Simulation summary

LiSr<sub>2</sub>CuO<sub>4</sub> (space group P4/mmm), cell parameters taken from LiSr<sub>2</sub>AgO<sub>4</sub> | SevenNet-0 (machine-learned potential) | lowest q = 0 optical phonon frequency ν<sub>opt</sub> (minus sign if imaginary) 79.70 cm-1